HSE06 run on tetragonal ordered In0.5Al0.5P in P-4m2, Pt interstitial finished: nearest-neighbour Pt–P distance, charge state +1 = 2.24 Å, nearest-neighbour Pt–P distance, charge state 0 = 2.35 Å